First-principles data

Task: estimate the r²SCAN result for HgNi2Se3 in P-3m1.
Answer: net moment 0.0 μB per atom

Task: estimate the r²SCAN+rVV10 result for LaBN2 in P-1.
Answer: net moment 0.0 μB per atom

Task: estimate the PBEsol result for strontium nickel arsenide (SrNi2As2) in I4/mmm.
Answer: net moment 0.0 μB per atom

Q: What does r²SCAN+rVV10 give for SiTe in R3m?
A: The net moment is 0.0 μB per atom.

Task: estimate the PBEsol result for hafnium titanium nitride (Hf2Ti2N3) in C2/m.
Answer: net moment 0.0 μB per atom

Task: estimate the r²SCAN+rVV10 result for Zr2SnC MAX phase in P63/mmc.
Answer: net moment 0.0 μB per atom

Q: What does r²SCAN give for lanthanum titanium nitride (LaTiN2) in Pmmn?
A: The net moment is 0.0 μB per atom.

Q: What does r²SCAN give for Nb2CP MAX phase?
A: The net moment is 0.0 μB per atom.